First-principles data

According to DFT (PBEsol), Al<sub>2</sub>B<sub>2</sub>As<sub>3</sub>P [Pm] has a longitudinal speed of sound in a polycrystal of 6.579 km/s, a transverse speed of sound in a polycrystal of 3.822 km/s and an elastic Debye temperature of 490.0 K.
According to MGGAC, SnBaLi<sub>2</sub>O<sub>4</sub> [I-42m] (remark: doubtful) has a hole mass (harmonic mean over directions) of 1.724 m_e.